Calculated properties

Al(C₂H₅)Cl adsorbed on the Al/Cu-terminated (101) surface of θ-CuAl₂ by optB88-vdW//rev-vdW-DF2 (remark: the same calculation in rev-vdW-DF2 missed its lab check) -> formation energy w.r.t. Al(s) + CH₄(g) + HCl(g) + H₂(g) -0.85 eV
reaction Al(CH₃CH(CH₂)CH₃)* + H* → Al* + CH₃CH(CH₃)CH₃* on Al-terminated Ni₂Al₃(101̄1) by rev-vdW-DF2 (remark: this method missed its lab check) -> E_TS − E_IS, with the reactants adsorbed separately as the initial state 1.82 eV
gaseous Cu(hfac), name: (hexafluoroacetylacetonato)copper by binary-encounter-Bethe (BEB) theory on Hartree-Fock orbitals with an ωB97M-V threshold (remark: not checked against measurements; its ionization threshold is unsure) -> electron-impact ionization rate constant (Maxwellian EEDF, T_e = 2 eV) 1.7e-16 m³/s
AlN(101̄0) with every surface Al capped by one NH₂ and every surface N by one H, reaction N-H* + AlH3(NMe3) → N-AlH2(NMe3)* + H2 (first ligand exchange), 0.93 nm² cell by r2SCAN+rVV10 (remark: not checked against measurements) -> reactant adsorption energy (negative if bound) -0.99 eV, ΔE_rxn (separated reactants → separated products, best site found) -1.76 eV
SiBrCl* → SiCl* + Br* on the Mo/Si-terminated (110) surface of tetragonal MoSi₂ by r2SCAN+rVV10//rev-vdW-DF2 (remark: the same calculation in rev-vdW-DF2 missed its lab check) -> activation energy from the adsorbed reactant 0.09 eV
Ti₃AlC–monoclinic HfO₂–Ti₃AlC junction with all three layers (001)-oriented, O atom (bonded to 3 Hf at 2.00 to 2.14 Å; 2.7 Å from the defect's centre; 4.3 Å into the monoclinic HfO2(001) from the electrode's outer plane) at Mg on Hf's site (2.9 Å into the monoclinic HfO2(001) from the electrode's outer plane) in a stack by r2SCAN ΔSCF (remark: atoms' shifts narrowly missed their lab check; one small model of the interface; the stack's own moments are left out; the shift's zero is unsure by a few tenths of an eV) -> oxygen 1s core-electron binding energy relative to its average between 3 and 5.5 Å from the metal in defect-free monoclinic HfO₂(001) -0.40 eV
MnP-type NiSi (2 3̄ 5)/(1̄ 0 1̄) asymmetric 104° grain boundary doped with interstitial oxygen, site ranked 80 of 156 from the most stable by a learned potential, 0.79 solute atoms per nm² by PBEsol (remark: not checked against measurements; may depend on the cell's size) -> E_seg (vs. most stable site in bulk NiSi, negative = bound) -0.21 eV
hexagonal La₂O₃ (P3̄m1), Zr-F pair (Zr_La–F_O), charge +2, on the O site with 6 La at 2.73 Å by r2SCAN -> Bader charge of one O atom 2.0 Å from the defect center -1.36 e, Bader charge of one O atom 2.1 Å from the defect center -1.35 e, Bader charge of one O atom 2.5 Å from the defect center -1.42 e, Bader charge of one La atom 3.0 Å from the defect center 2.12 e, mean Bader charge per atom for 2 La atoms lying 3.1 Å from the defect center 2.11 e, Bader charge of one La atom 3.2 Å from the defect center 2.10 e
YAG (Al₅Y₃O₁₂) (Ia3̄d), Al-site Ce, on the 16a site with 6 O neighbours at a mean 1.92 Å by r2SCAN -> QTAIM charge of the Ce atom with the defect in the +1 charge state 2.37 e, QTAIM charge of the Ce atom with the defect in the 0 charge state 2.08 e
the gas-phase ligand exchange RuOF4 + AlI3 → RuOF3I + AlFI2 by r2SCAN-D4//ωB97X-D3(BJ) (remark: not checked against measurements) -> H(TS) − ΣH(isolated starting reactants) at 298 K for step 2 of 2 on the singlet path -123.2 kJ/mol
Pca2₁ Hf₀.₅Zr₀.₅O₂ with Ge on 3.12% and Ce on 3.12% of the cation sites, stress-free, one quasi-random Hf15Zr15GeCeO64 cell, uniform polarization reversal with oxygen crossing the cation planes, through Pbcm by r2SCAN+rVV10 -> average relative displacement of anions and cations on polarization reversal 0.740 Å, path-averaged effective charge of an anion -2.04 e
amorphous gallium-zinc oxide (1:2 Ga:Zn), O atom (of a hydroxyl; neighbours Zn at 1.97 Å (which has 4 O), Zn at 2.01 Å (5 O), Zn at 2.05 Å (4 O); H at 0.980 Å; 0.98 Å from the defect) at interstitial H (charge +1; as a hydroxyl; nearest metals Zn at 2.3 Å, Zn at 2.4 Å, Ga at 2.5 Å, Zn at 2.5 Å and Zn at 2.6 Å) by r2SCAN with a full core hole (remark: such values missed their lab check; a learned potential made the glass) -> O K-edge XANES onset shift (same atom, with defect minus without) 2.51 eV, defect-induced shift of the same atom's O K-edge absorption centroid 1.00 eV